Calculated properties

trigonal MgLaIO$_6$ (P-31c) by DFT (PBE) → volume 13.9 Å³/atom